First-principles data

When Li3BiS4 [I-42m] is calculated with GGA-PBEsol, the GH is 10.77 GPa, the Young's modulus (Voigt–Reuss–Hill average) is 28.86 GPa, the elastic stiffness coefficient c11 is 36.83 GPa, the elastic stiffness coefficient c12 is 25.95 GPa and the elastic stiffness coefficient c13 is 26.62 GPa.
When tetragonal NiRh4Al5 [No. 83] is calculated with MACE-MPA-0 (machine-learned potential) (remark: doubtful: the cell is unstable against strain in DFT), the GH is 94.25 GPa, the Young's modulus (Voigt–Reuss–Hill average) is 243.3 GPa, the elastic stiffness coefficient c11 is 314.2 GPa, the elastic stiffness coefficient c12 is 120.2 GPa, the elastic stiffness coefficient c13 is 144.1 GPa and the elastic stiffness coefficient c33 is 298.7 GPa.